Simulation summary

Crystal, Symmetry, System, Functional, Result
oxide argyrodite Li6PO5Br, -, "neutral Br vacancy defect, 52-atom supercell", HSE06, calculated maximum gap around the Fermi energy 4.414 eV; calculated E_gap (HOMO-LUMO) 1.412 eV; total spin magnetic moment of the cell 1 Bohr magnetons; largest single-site spin moment (m_max) 0.009 Bohr magnetons
MgCdHg6S8, "P-42m, #111", "neutral S antisite on the Hg site (site 2 of 3), 32-atom supercell", N12-SX, calculated maximum gap around the Fermi energy 1.315 eV; calculated E_gap (HOMO-LUMO) 1.315 eV
LaLuTa2O8, "P2, #3", "substitutional Sn impurity at the Ta site (site 2 of 2), 1 in every 4 substituted", HSE06, calculated maximum gap around the Fermi energy 4.514 eV; calculated E_gap (HOMO-LUMO) 0.339 eV; total spin magnetic moment of the cell 1 Bohr magnetons; largest single-site spin moment (m_max) 0.359 Bohr magnetons
Pb7Se3Te4, "Cm, #8", -, mBEEF, calculated maximum gap around the Fermi energy 0.812 eV; calculated E_gap (HOMO-LUMO) 0.812 eV
LiLaC2O6, "C2/c, #15", "neutral Li antisite on the La site, 40-atom supercell", HSE06, calculated maximum gap around the Fermi energy 5.764 eV; calculated E_gap (HOMO-LUMO) 0.397 eV; total spin magnetic moment of the cell 2 Bohr magnetons; largest single-site spin moment (m_max) 0.287 Bohr magnetons
Y2Sc3AlN6, "Pm, #6", "neutral Y antisite on the Sc site (site 1 of 3), 24-atom supercell", HSE03, calculated maximum gap around the Fermi energy 0.905 eV; calculated E_gap (HOMO-LUMO) 0.905 eV
Cd5HgSSe5, "R3, #146", "neutral Cd self-interstitial, 24-atom supercell", r2SCANh, calculated maximum gap around the Fermi energy 1.314 eV; calculated E_gap (HOMO-LUMO) 1.314 eV
KLi2LuSb2, "P-3m1, #164", "substitutional Na impurity at the Li site, 1 in every 18 substituted", r²SCAN, calculated maximum gap around the Fermi energy 0.862 eV; calculated E_gap (HOMO-LUMO) 0.862 eV